First-principles data

harmonic transition-state theory on optB88-vdW//rev-vdW-DF2 predicts that the Ru(CH₃)Cl₃* + H* -> RuCl₃* + CH₄* step on the Al-terminated RuAl(100) slab (remark: the same calculation in rev-vdW-DF2 missed its lab check on barriers; a bond is so stretched that an adsorbate may be little more than its pieces) has a log10 of the reverse rate constant in s⁻¹ at 300 °C, per site at unit coverages of 5.2.
harmonic transition-state theory on RPBE//rev-vdW-DF2 gives the reaction SiCl2(CH3)2* → SiCl(CH3)2* + Cl* on Cu(111) a log10 of the reverse rate constant in s⁻¹ at 300 °C, per site at unit coverages of 3.0 and a log10 of the reaction probability per gas-surface collision at 300 °C of -18.5.
harmonic transition-state theory on optB88-vdW//rev-vdW-DF2 predicts that the reaction SiH2OH* → SiH2* + OH* on Si-terminated hexagonal MoSi2(10-11) (remark: the same calculation in rev-vdW-DF2 missed its lab check on barriers) has a log10 of the reverse rate constant in s⁻¹ at 300 °C, per site at unit coverages of 10.9.
harmonic transition-state theory on rev-vdW-DF2 predicts that the reaction BCl2* → BCl* + Cl* on Mo(321) (remark: this method missed its lab check on barriers; no saddle, as the path falls straight to the products; a reactant or product has no intact minimum) has a log10 of the reverse rate constant in s⁻¹ at 300 °C, per site at unit coverages of -3.6.
harmonic transition-state theory on RPBE//rev-vdW-DF2 gives the reaction Al(CH3)2(Cp)* → Al(CH3)2* + (Cp)* on Al/Co-terminated CoAl(110) (remark: a lower path, on which other bonds change too, may exist; further bonds break past the saddle) a log10 of the reverse rate constant in s⁻¹ at 300 °C, per site at unit coverages of 0.6 and a log10 of the reaction probability per gas-surface collision at 300 °C of -10.3.
harmonic transition-state theory on r2SCAN+rVV10//rev-vdW-DF2 predicts that the step in which adsorbed NH₃ and adsorbed I react to give adsorbed NH₂ and adsorbed HI on Co/Si-terminated CoSi(100) (remark: the same calculation in rev-vdW-DF2 missed its lab check on barriers; the energy of spin polarization is rev-vdW-DF2's; the slab's lower magnetic state isn't used) has a log10 of the reverse rate constant in s⁻¹ at 300 °C, per site at unit coverages of 10.6.
harmonic transition-state theory on rev-vdW-DF2 gives the reaction IrF6* + BH2* → IrF5* + BH2F* on Ir(211) (remark: this method missed its lab check on barriers; a bond is so stretched that an adsorbate may be little more than its pieces; DFT didn't follow the whole path; further bonds break past the saddle) a log10 of the reverse rate constant in s⁻¹ at 300 °C, per site at unit coverages of -4.1.
harmonic transition-state theory on r2SCAN+rVV10//rev-vdW-DF2 predicts that the reaction Ru(dmbd)(CO)3* → Ru(CO)3* + dmbd* on Ru(10-11) (dmbd: 2,3-dimethylbutadiene) (remark: the same calculation in rev-vdW-DF2 missed its lab check on barriers; a ligand is bound by another atom than usual; it probably has a faster way to split; only an estimate, as no saddle converged) has a log10 of the reverse rate constant in s⁻¹ at 300 °C, per site at unit coverages of 5.3.